{"formula": "EuMgPd", "sg": "Pnma", "xc": "PBEsol", "resistivity at 300 K (a) [μΩ cm]": 16, "resistivity at 300 K (b) [μΩ cm]": 14, "resistivity at 300 K (c) [μΩ cm]": 24}
{"formula": "Pr₂Ni₂Sn", "sg": "Immm", "xc": "r²SCAN", "resistivity at 300 K (a) [μΩ cm]": 45, "resistivity at 300 K (b) [μΩ cm]": 66, "resistivity at 300 K (c) [μΩ cm]": 64}
{"formula": "Mg₂Ni₃Si Laves phase", "xc": "r²SCAN", "resistivity at 300 K (a) [μΩ cm]": 24, "resistivity at 300 K (c) [μΩ cm]": 6.9}
{"formula": "TbRu₂Si₂", "sg": "I4/mmm", "xc": "r²SCAN", "resistivity at 300 K (a) [μΩ cm]": 19, "resistivity at 300 K (c) [μΩ cm]": 11}
{"formula": "TaGa₂Al", "sg": "I4̄m2", "xc": "r²SCAN", "resistivity at 300 K (a) [μΩ cm]": 24, "resistivity at 300 K (c) [μΩ cm]": 36}
{"formula": "LaNiAg", "sg": "Cmcm", "xc": "r²SCAN", "resistivity at 300 K (a) [μΩ cm]": 36, "resistivity at 300 K (b) [μΩ cm]": 51, "resistivity at 300 K (c) [μΩ cm]": 34}
{"formula": "nickel monosilicide (NiSi)", "sg": "Pmmn", "xc": "r²SCAN", "resistivity at 300 K (a) [μΩ cm]": 12, "resistivity at 300 K (b) [μΩ cm]": 11, "resistivity at 300 K (c) [μΩ cm]": 7.1, "measured": "NiSi (Pnma): resistivity 14 μΩ cm"}
{"formula": "LuNiSi₂", "sg": "Cmcm", "xc": "r²SCAN", "resistivity at 300 K (a) [μΩ cm]": 15, "resistivity at 300 K (b) [μΩ cm]": 30, "resistivity at 300 K (c) [μΩ cm]": 14}
{"formula": "Ti₄Ru₅Zn", "sg": "P4/mmm", "xc": "r²SCAN", "resistivity at 300 K (a) [μΩ cm]": 12, "resistivity at 300 K (c) [μΩ cm]": 13}
{"formula": "ScRe2", "sg": "P63/mmc", "xc": "PBEsol + spin-orbit coupling", "resistivity at 300 K (a) [μΩ cm]": 40, "resistivity at 300 K (c) [μΩ cm]": 37}